gaseous InH(NH2)2, name: diamidohydridoindium | PBE0-D3(BJ)//ωB97X-D3(BJ) (remark: not checked against measurements) | VIE 8.57 eV | adiabatic ionization energy 8.29 eV | electron affinity E(optimized neutral) − E(optimized anion) 0.35 eV | vertical electron detachment energy of the anion 1.12 eV
gaseous Ge(OMe), name: methoxogermanium | CCSD(T)//ωB97X-D3(BJ) (remark: not checked against measurements) | VIE 6.89 eV | adiabatic ionization energy 6.46 eV | electron affinity at the fixed neutral geometry 0.51 eV | electron affinity E(optimized neutral) − E(optimized anion) 0.69 eV | vertical electron detachment energy of the anion 0.83 eV